G0W0@ωB97X-D3(BJ)//ωB97X-D3(BJ) run on gaseous SeH(CF3), name: hydrido(trifluoromethyl)selenium finished: binding energy of the occupied level numbered 1 from the HOMO, degenerate sets counted once = 10.2 eV, binding energy of the occupied level numbered 2 from the HOMO, degenerate sets counted once = 12.9 eV, binding energy of the occupied level numbered 3 from the HOMO, degenerate sets counted once = 14.3 eV, binding energy of the occupied level numbered 4 from the HOMO, degenerate sets counted once = 15.5 eV, binding energy of the occupied level numbered 5 from the HOMO, degenerate sets counted once = 16.2 eV, binding energy of the occupied level numbered 6 from the HOMO, degenerate sets counted once = 17.2 eV
TASK run on zinc substituting for silicon near the interface of amorphous SiO2 on amorphous InGaZnO4, distance to interface 1 = 1.0 Å, in a-SiO2, O coordination number 4 (remark: one site in one model; shallow levels aren't counted; includes a wider rearrangement of the stack) finished: preferred charge state for a Fermi level at the valence band top of amorphous InGaZnO4 = 2 e, stable charge q with the Fermi energy at the amorphous InGaZnO4 conduction-band edge = -2 e
r2SCAN on HSE06 geometries run on HfZrO4 in Pc, F on O's site next to W on Hf's site, polar orthorhombic phase, Hf and Zr in alternate (001) planes, charge +1, spin 1, on the O site with 2 Hf and 1 Zr at a mean 2.11 Å, about C1 symmetry, nucleus: W with 6 O at 2.02 to 2.22 Å and 1 F at 2.14 Å, part of the defect and with the most spin (remark: transition-metal guests' couplings missed their lab check; the orbital term is left out, and may be large; the isotropic part lacks core polarization; in a test radical the isotropic part was over 25% off the all-electron value) finished: anisotropic ¹⁸³W hyperfine coupling constant b (A∥ = a + 2b) = 8.33 MHz
DFT (PBEsol) run on anion-doped polar o-HfO2 with 3.12% of the anion sites occupied by N and 1.56% of the O sites vacant as charge compensation, (111) film, in-plane strain -2% (biaxial), Hf32O61N2 cell, uniform P → −P path via the tetragonal structure (remark: not checked against measurements; the tetragonal structure is distorted) finished: polarization reversal barrier = 56.5 meV per formula unit, energy of the switched state relative to the initial state, with the dopant sites unchanged = 27.6 meV per formula unit, spontaneous polarization P_s (half the switched charge along c) = 53.2 μC cm⁻²
r2SCAN on HSE06 geometries run on α-quartz SiO2 in #154, gallium at the silicon position paired with sulfur at the oxygen position (Ga_{Si}–S_{O}), charge +2, spin 1/2, about C1 symmetry, nucleus: O with 2 Si at 1.60 to 1.64 Å, 2.99 Å from the atom with the most spin finished: ¹⁷O quadrupolar coupling constant C_Q = -5.45 MHz, ∫(ρ↑ − ρ↓) dV over the atom's Voronoi cell = 0.015 electrons
rev-vdW-DF2 run on Al(111) (clean surface), ordered monolayer of the carboxylic acid C7H6O2 (R-COOH → RCOO* + ½ H2, R = phenyl), grafting density 4.84 molecules/nm², 2 per simulation cell (remark: this kind of calculation missed its lab check) finished: d_SAM (top uncoated-surface atom to top adsorbate atom, excl. H) = 6.9 Å
RPBE run on Au at the Cu(111)/TaN(0001) coincidence interface with Ta-terminated WC-type TaN, 0.66 nm² of interface per solute atom, surface cell ratio 4:3, relative rotation 30°, residual TaN strain -0.6% / -0.6% (remark: not checked against measurements; an idealized interface, with no sites tried inside the TaN) finished: segregation energy at the most stable site, relative to a substitutional site in bulk Cu (negative = favorable segregation) = -0.10 eV
RPBE//rev-vdW-DF2 run on Si2H6 adsorbed on CsCl-type RuSi(110), Ru/Si termination, Si precoverage 14.4 nm⁻², simulation cell of 0.97 nm² in the surface plane (remark: the same calculation in rev-vdW-DF2 missed its lab check on clean surfaces; an adsorbate has partly split; it may split as it lands; it binds differently on the clean surface) finished: adsorption energy relative to that on the clean surface (positive = destabilized) = 1.97 eV
r2SCAN on r2SCAN+rVV10 geometries run on adsorbate-free W (110) facet, C atom (in CO; bonded to O, and to 3 W of the surface) of the adsorbed product of the step Ru(dmbd)(CO)3 → Ru(dmbd)(CO)2* + CO* (dmbd = 2,3-dimethylbutadiene), adsorbed at an areal density of 0.88/nm² (remark: the product may have lower forms) finished: C Bader charge (ground state) = -0.04 e, atoms-in-molecules (AIM) charge on C with the core vacancy present and its charge counted = -0.62 e
rev-vdW-DF2 run on Br atom transfer from adsorbed SiBrI2 to the Si-terminated Mo5Si3(110) surface, leaving SiI2* (remark: not checked against measurements) finished: reaction energy at infinite separation of the adsorbed species = -0.78 eV
ωB97M-V/SMD//B3LYP-D4 run on third transition state in the aqueous cleavage of the Si-H bond of SiH(GeH3)2-H (a cluster model of SiGe) by OH⁻ with N(CH3)4⁺, 3 further explicit waters, etchant at 1 mol/L, its parts already together, associative path; at this point: H transfer finished: IAO partial charge of the central Si = 0.76 e, IAO atomic charge on the departing H atom = -0.45 e
HSE06 on r2SCAN geometries run on amorphous In-Ga-Zn oxide (In:Ga:Zn = 1:3:2), Ga atom (bonded to 5 O at 1.88 to 2.09 Å), defect-free, quenched sample 6 (remark: such values missed their lab check; a learned potential made the glass) finished: gallium-71 quadrupolar coupling C_Q = -14.0 MHz
optB88-vdW//rev-vdW-DF2 run on SiH2N(CH3)2–H bond-breaking step SiH3N(CH3)2* → SiH2N(CH3)2* + H* on Si-terminated CoSi2(111) with 1.8 PF3 nm⁻² preadsorbed, simulation cell of 1.12 nm² in the surface plane (remark: the same calculation in rev-vdW-DF2 missed its lab check on clean surfaces' barriers) finished: reaction barrier measured from the adsorbed reactant = 0.56 eV
hybrid DFT (HSE06) run on wurtzite AlN in P63mc, Mg on Al's site next to a vacancy of N, charge -1, spin 1/2, about Cs symmetry, nucleus: N with 3 Al at 1.85 Å and 1 Mg at 2.07 Å, 4.87 Å from the atom with the most spin finished: isotropic ¹⁴N hfcc = 3.61 MHz, ¹⁴N dipolar HFCC A_dip (A∥ = A_iso + 2A_dip) = 0.32 MHz, ¹⁴N nuclear quadrupole coupling constant = -0.45 MHz, asymmetry parameter η = 0.36, ∫(ρ↑ − ρ↓) dV over the atom's Voronoi cell = 0.007 electrons, PAW-sphere s spin population of the atom = 0.001 electrons
rev-vdW-DF2 run on H–Si(110) (one H on each surface Si), ordered monolayer of the alkyne C20H38 (Si-H* + R-C≡CH → Si-CH=CHR*, R = octadecyl), grafting density 3.19 molecules/nm², 2 per simulation cell (remark: this kind of calculation missed its lab check; such tilts were far too large) finished: mean tilt angle θ of the tails relative to the surface normal = 56 degrees
hybrid DFT (HSE06) run on yttrium aluminum nitride (YAl3N4) in #8, lithium interstitial (Li_{i}), atomically ordered alloy, each species in equilibrium with its pure elemental phase (remark: a lower state may be missing; not checked against measurements) finished: formation energy with the Fermi level at midgap = -0.42 eV, favoured charge state with the Fermi energy at the middle of the band gap = 1 e, defect formation energy ΔH_D,q (q = +1, E_F = E_V) = -2.28 eV
optB88-vdW//rev-vdW-DF2 run on surface reaction H2(ad) → 2 H(ad) on Mo(110) with coadsorbed PF3 (3.6 nm⁻²), simulation cell of 1.12 nm² in the surface plane (remark: the same calculation in rev-vdW-DF2 missed its lab check on clean surfaces' barriers; it may split as it lands) finished: reaction barrier measured from the adsorbed reactant = 0.18 eV
hybrid DFT (HSE06) run on α-Ge, cobalt interstitial (Co_{i}), charge state +1, 2 unpaired electrons finished: Co–Ge distance to the 3 nearest Ge neighbors = 2.53 Å, Co–Ge stretching force constant for the 3 nearest Ge neighbors = 2.3 eV/Å², distance between Co and its 4th closest Ge neighbour = 2.54 Å, Co–Ge stretching force constant for the 4th nearest Ge atom = 2.3 eV/Å², 5th to 10th shortest Co–Ge interatomic distance = 2.86 Å, k_stretch(Co–Ge) for the 5th–10th nearest Ge = 1.0 eV/Å²
DFT (LDA) run on ZnO (wurtzite), Y content 8.33% of cation sites, compensating cation vacancies 4.17% of cation sites, zero pressure, single Zn42Y4O48 SQS realization, uniform (no nucleation or domain walls) switching through the layered hexagonal structure finished: spontaneous polarization P_s (half the switched charge along c) = 88.2 μC cm⁻²
r2SCAN+rVV10//rev-vdW-DF2 run on AlI3* dissociation to AlI2* and I* on the Al/Ir-terminated IrAl(110) surface at a preadsorbed CH2CHCH2 coverage of 2.9 nm⁻², simulation cell of 1.02 nm² in the surface plane (remark: the same calculation in rev-vdW-DF2 missed its lab check on clean surfaces' barriers; the saddle has no imaginary mode on a rigid slab) finished: reaction barrier measured from the adsorbed reactant = 0.25 eV, energy of the activated complex relative to the reactant in the gas phase = -2.70 eV, ΔΔE_TS (covered − clean, each vs. gas phase) = 0.90 eV
a mean-field microkinetic model on optB88-vdW//rev-vdW-DF2 (worse than guessing on published processes) run on thermal ALD of ZrSi2 on Si-terminated ZrSi2(021) (axes c < a < b) from Zr(N(CH3)2)4, then SiH4, then H2, doses: 10 Pa for 2 s then 100 Pa for 10 s then 100 Pa for 10 s, with 5 s purges (remark: this model missed its lab check; growth from the precursor alone may be false; the model has no sink for the precursor's carbon, so any that stays limits growth; unlimited, CVD-like growth from an endless supply of gas, with solid C favoured; the precursor alone deposits more if its residues can form a compound; not yet steady) finished: net growth per cycle (GPC) of Si at 300 °C = 6.6 atoms/nm², net growth per cycle (GPC) of Zr at 300 °C = 3.3 atoms/nm²
HISS run on a Si dangling bond (backed by two N and one O) near the interface of Si4O5N2 on Si(001), 1.9 Å into the amorphous Si4O5N2 from interface 1, total charge 0, reaction: Si-H + H2S → Si-SH + H2 (remark: one path at one site in one model; an end point may not be fully relaxed; the products have a lower arrangement; not checked against measurements) finished: energy of the final state with respect to the neutral passivated site alone and a free H2S molecule = 0.39 eV
DFT (PBEsol) run on Si0.5Ge0.5(100), with OH on each dimer's Si and H on its Ge, on alternate sides of the row, band of the Si-O stretch of OH bonded to Si (mixed with the bend of OH bonded to Si; motion of the slab's own bonds; the higher in wavenumber of 2 such; 3 modes per cell) at the reacting site before the step O-H* + HfCl4 → O-HfCl3* + HCl, 1.2 nm² cell (remark: not checked against measurements; one random arrangement of the alloy) finished: IR intensity per cell with the field normal to the surface = 4.4 km/mol
transition-state theory with Eckart tunneling on ωB97M-V//ωB97X-D3(BJ) run on Br + AlH(CH3)2 → HBr + AlH(CH2)(CH3) (abstraction, gas phase) (remark: the pair may be trapped as a complex) finished: common logarithm of the limiting high-pressure reaction probability per collision at 100 °C = -7.3, common logarithm of the limiting high-pressure reaction probability per collision at 200 °C = -6.1, common logarithm of the limiting high-pressure reaction probability per collision at 300 °C = -5.3, common logarithm of the limiting high-pressure reaction probability per collision at 400 °C = -4.6
DFT (r2SCAN) run on tantalum nitride (TaN) in #189, mode I cleavage on (0001), ε-type structure, one atomic plane's atoms partitioned between the two cleaved faces, with an N termination on one and a mixed Ta-N termination on the other (remark: not checked against measurements; r2SCAN probably overstates the clean faces' magnetism; this cut was chosen for its relaxed work, and a flat one may break fewer bonds) finished: unrelaxed cleavage energy (total for both faces) = 8.28 J m-2, σ_max of the rigid traction–separation curve = 64.7 GPa, critical opening δ_c at peak cohesive stress = 0.53 Å, unrelaxed cleavage energy per broken bond = 1.73 eV
B3LYP-D4/C-PCM run on aqueous cleavage of the Si-O bond of Si(OH)3-OC(O)CH3 (a cluster model of deposited SiO2) by OH⁻, microsolvated by 3 extra waters, 1 mol/L etchant, associative route (remark: this method missed its lab check) finished: free-energy increase ΔG at 25 °C between the two states identified by ωB97M-V as setting the barrier = 64.8 kJ mol⁻¹
DFT (PBEsol) run on Rh in #225, S randomly substituted for Rh, defect-to-lattice-site ratio 12.0:100 (remark: many defects may have changed form on relaxing; not fully relaxed) finished: typical spacing from one sulfur atom to the closest other sulfur atom = 3.23 Å, typical nearest-neighbor distance from S to Rh = 2.29 Å, typical spacing from one rhodium atom to the closest other rhodium atom = 2.63 Å
CCSD(T)//ωB97X-D3(BJ) run on gaseous GeCl2(NMe3), name: dichloro(trimethylamine)germanium (remark: not checked against measurements) finished: ionization energy without geometry relaxation = 8.89 eV, adiabatic ionization potential = 8.20 eV, adiabatic electron affinity (AEA) with the anion as a loose complex of fragments = 0.44 eV, vertical detachment energy of the anion (weakly bound fragments) = 1.83 eV
r2SCAN+rVV10 run on wurtzite AlN with B on 4.17% of the cation sites and La on 4.17% of the cation sites, stress-free, one quasi-random Al44B2La2N48 cell, uniform polarization reversal through the layered hexagonal structure (remark: not checked against measurements) finished: polarization reversal barrier = 300.7 meV per formula unit, energy of the switched state relative to the initial state, with the dopant sites unchanged = -9.9 meV per formula unit, spontaneous polarization P_s (half the switched charge along c) = 134.0 μC cm⁻²
RPBE//r2SCAN+rVV10 run on amorphous Si2N2O with 1.7 × 10¹⁴ NH2/cm², 3.4 × 10¹⁴ OH/cm² and 3.4 × 10¹⁴ NH/cm², etch step (*NH)2(*O)Si(OH) + HF(g) + NH3(g) → (*NH)(*O)SiF(OH) + *NH2 + NH3(g) (HF breaking the Si-N back bond, with NH3 as the proton's relay), Si site, starting coordination 2 O (1.62, 1.66 Å) + 2 N (1.70, 1.73 Å), rupture of the 1.73 Å bond, lateral cell area 1.18 nm² (remark: r2SCAN+rVV10 missed its lab check on barriers; a higher saddle may lie on the way; its edge-sharing tetrahedra may be unusually reactive; one patch of a glass that a learned potential made; one site of one small amorphous model; the surface is metastable, as it has a lower form) finished: TS energy relative to isolated reactants = 0.45 eV, reverse barrier from the adsorbed products = 0.97 eV
DFT (r2SCAN) run on Pt at the coincidence interface of Rh(111) with Al-terminated α-Al2O3(0001), one solute atom per 0.75 nm², matched at 3:1 surface cells, rotated by 30°, Al2O3 strained by -2.2% and -2.2% (remark: not checked against measurements; an idealized interface, with no sites tried inside the Al2O3; the cell's two interfaces act on each other across the thin layer; the host has moments that may be an artifact) finished: solute free-surface segregation energy, Rh fracture surface vs bulk Rh substitutional site (negative if favourable) = -0.36 eV
rev-vdW-DF2 run on SiH4 adsorbed on Si-terminated IrSi(011) (axes b < a < c) precovered with 4.4 PF3 per nm², 1.57 nm² cell finished: net QTAIM charge on the adsorbate = 0.03 e, ΔΦ (after minus before adsorption) = -0.02 eV, maximum harmonic vibrational wavenumber of the adsorbate = 2186 cm^-1